Within BEEF-vdW, ordered PtSe₁.₅Te₀.₅ (space group P2/m, No. 10) is found to have a density of states within about 0.4 eV of the Fermi level of 0.316 states/eV per atom.

A neutral missing La atom (V_La) in La2 Sc1 Te6 Y3 (space group P1̄, No. 2) (36-site supercell, all Δμ = 0 relative to the elemental phases) was studied in r2SCAN meta-GGA, where its formation energy equals 0.96 eV.

a (100)-oriented Mn1 Pt2 Sc1 surface (space group I4/mmm, No. 139) (4.1 Å slab) was studied in vdW-DF (remark: doubtful: it includes the strain energy of another functional's geometry), where its surface energy equals 1.51 J/m2.

The neutral S self-interstitial (Sᵢ) in ordered Mg₀.₅Hg₀.₅S (space group I4̄2d, No. 122) (40-site supercell, all Δμ = 0 relative to the elemental phases) was studied in SOGGA (remark: doubtful: it includes the strain energy of another functional's geometry), where its formation energy equals 0.84 eV.

Within DFT-LDA, Bi1 Br1 Ca4 Te2 (space group I4/mmm, No. 139) is found to have a theoretical widest gap near the Fermi level of 1.262 eV and a theoretical gap between filled and empty levels of 1.262 eV.

Fe substituting for Ni (site 2 of 2) in Ni2AgCuIn8 (space group P422) (1 in 4) was studied in MACE-MPA-0 (machine-learned potential), where its substitution energy equals 0.92 eV.

Within GGA-PBEsol, a neutral interstitial H atom (Hᵢ) in Ag1 Sc4 Zn5 (space group P4/mmm, No. 123) (40 atoms/cell) is found to have a density of states within about 0.4 eV of the Fermi level of 0.648 states/eV per atom.

a (010)-oriented Cl1 Cs2 H1 O1 surface (space group P2₁/m, No. 11) (9.3 Å slab) was studied in HISS, where its theoretical smallest direct gap equals 5.314 eV.

a (001)-oriented Rh1 Ru1 Te4 surface (space group P2₁/c, No. 14) (12.8 Å slab) was studied in r2SCAN meta-GGA, where its density of states within about 0.2 eV of the Fermi level equals 0.443 states/eV per atom.

a (110)-oriented Fe5 Sc1 Ta4 surface (space group P4/mmm, No. 123) (4.3 Å slab) was studied in r2SCAN meta-GGA, where its magnetic moment equals 0.46 μB/atom.

Within r2SCAN+SOC, Hf at the Sc position (Hf_Sc) (next to 2 In and 10 Sc) in In1 Sc7 (space group Fm3̄m, No. 225) (1 of 28 replaced) is found to have a substitution energy of 0.26 eV.

Within HSE06 hybrid DFT, a (101̄0)-oriented Al1 Mg1 Y1 surface (space group P6₃/mmc, No. 194) (17.4 Å slab) is found to have a density of states within about 0.2 eV of the Fermi level of 0.519 states/eV per atom.

The (001) surface of Mn5Co6Si (space group Immm) (5.9 Å film) was studied in GGA-PBEsol, where its surface energy equals 2.90 J/m2.

Within r2SCAN meta-GGA, a (100)-oriented F6 Ra1 Sr2 surface (space group I4/mmm, No. 139) (8.4 Å slab) is found to have an ionization potential of 6.77 eV.

Within HSE06+D3(BJ), the neutral Hf self-interstitial (Hfᵢ) in Br6 Hf1 V1 (space group P3̄1m, No. 162) (24 atoms/cell) is found to have a theoretical widest gap near the Fermi level of 1.019 eV, a net spin moment of the cell of 7 μB and a largest spin moment on one atom of 2.550 μB.

The (100) surface of BaMgY2O5 (space group Immm) (7.5 Å film) was studied in HSE12, where its theoretical smallest direct gap equals 3.985 eV.